DFT results

| compound | system | theory | remark | result |
|---|---|---|---|---|
| reaction AlH3(N(CH3)3)* → AlH3* + N(CH3)3* on Mo(110) precovered with 14.3 Al per nm² | 1.12 nm² of surface per periodic cell | RPBE//rev-vdW-DF2 | - | activation barrier from the adsorbed reactant 0.47 eV; energy of the transition state relative to the gas-phase reactant -0.36 eV |
| the reaction H2* → 2 H* on Ru(10-15) precovered with 1.2 cymene per nm² | 1.69 nm² cell, cymene: p-cymene | r2SCAN+rVV10//rev-vdW-DF2 | the same calculation in rev-vdW-DF2 missed its lab check on clean surfaces' barriers; an adsorbed state may be short-lived; it may split as it lands; the top lies below the separated reactants or products | activation barrier from the adsorbed reactant -0.01 eV |
| bond-breaking step HCOOH* → HCOO* + H* on chlorine-precovered rhodium (211), 5.6 Cl nm⁻² | 1.07 nm² of surface per periodic cell | RPBE//rev-vdW-DF2 | the reactant is unbound in this method, so this means little | activation barrier from the adsorbed reactant 0.83 eV |
| RuCl2* → RuCl* + Cl* on Al/Ru-terminated RuAl(110) | - | r2SCAN+rVV10//rev-vdW-DF2 | the same calculation in rev-vdW-DF2 missed its lab check; the barrier may be too low, as DFT didn't follow the whole path; the slab's lower magnetic state isn't used | activation barrier from the adsorbed reactant 0.38 eV |
| surface reaction CHCCHCCH_ads → CHCCHCC_ads + H_ads on single-crystal Ir(100) | - | rev-vdW-DF2 | this method missed its lab check | activation barrier from the adsorbed reactant 0.98 eV |
| the reaction CH3CH* → CH3* + CH* on Si/Ti-terminated C54-TiSi2(131) (axes a < b < c) | - | r2SCAN+rVV10//rev-vdW-DF2 | the same calculation in rev-vdW-DF2 missed its lab check | activation barrier from the adsorbed reactant 1.39 eV |
| reaction Al(N(CH3)2)3* → Al(N(CH3)2)2* + N(CH3)2* on Al-terminated θ-CuAl2(001) precovered with 21.9 Cu per nm² | 1.83 nm² of surface per periodic cell | RPBE//rev-vdW-DF2 | the surface itself rearranges; the layer has a lower arrangement that the search missed; the layer rearranges into a lower form than its reference; the layer is metastable | activation barrier from the adsorbed reactant 0.77 eV |
| CH3CCH(ads) → CH3CC(ads) + H(ads) on Al-terminated D023-ZrAl3(110) | - | r2SCAN+rVV10//rev-vdW-DF2 | the same calculation in rev-vdW-DF2 missed its lab check | activation barrier from the adsorbed reactant 1.94 eV; energy of the transition state relative to the gas-phase reactant -0.65 eV |